crystal; symmetry; case; theory; remark; result
Ce2NAs(11-20); R-3m, #166; film thickness 7.5 Å; DFT-r2SCAN; doubtful; density of electronic states g(E) within roughly 0.2 eV on either side of the Fermi level 2.864 states/eV per atom
ReTcO6; P4/mmm, #123; neutral oxygen vacancy (next to 2 Re), 32-site supercell; DFT-PBEsol; -; "mean outward NN displacement Δr around the defect 0.035 Å; maximum atomic displacement in the host lattice 0.155 Å"
In3Al2P2As3; Cm, #8; -; SevenNet-l3i5 (machine-learned potential); -; atomic volume 25.9 Å3/atom
SnSi3CGe3; R3m, #160; neutral silicon-on-carbon antisite defect, 32-atom cell, chemical potentials of the pure elements; DFT-PBEsol; doubtful: it includes the strain energy of another functional's geometry; formation energy E_f -1.02 eV